crystal & space group & case & method & result \\
\hline
Ga$_8$RhSc$_2$ & Cmmm & Y substituting for Sc, site fraction 1/6 & r2SCAN+SOC & DOS within ~0.4 eV of E$_F$ 0.305 states/eV per atom \\
Y3Fe8Ni & R-3m & neutral Y vacancy (16-fold site), 36-atom cell & DFT-HSE06 & DOS within ~0.4 eV of E$_F$ 0.455 states/eV per atom; near-E$_F$ spin polarization -40.24 %; cell spin magnetic moment 59.73 μ_B; max. atomic spin moment m$_s$ 2.960 μ_B \\